DFT results

Within r2SCAN+D3(BJ), ordered BaAu3Si0.5Ge0.5 (space group P4mm) (remark: doubtful: it includes the strain energy of another functional's geometry) is found to have a mixing enthalpy with respect to P4/nmm BaAu3Ge and P4/nmm BaAu3Si of -0.963 meV per atom.